Calculated properties

Task: estimate the r²SCAN+rVV10 result for hexafluoroacetylacetone (enol) adsorbed on fluorinated anatase TiO2(101), with 5.2 terminal F and 5.2 bridging F per nm² (intact molecule, surface coverage 0.86 nm^-2).
Answer: d_min(H_ads···F_surf), nonbonded 2.24 Å

Q: What does r²SCAN+rVV10 give for RuCp2 adsorbed on fluorinated rutile GeO2(110), with 5.6 terminal F and 5.6 bridging F per nm² (intact molecule, surface coverage 0.93 nm^-2) (remark: the gap nearly closes, so it's sensitive to the cell and method)?
A: The d_min(H_ads···F_surf), nonbonded is 2.41 Å and the largest change in Ru–C bond distance upon adsorption is 0.013 Å.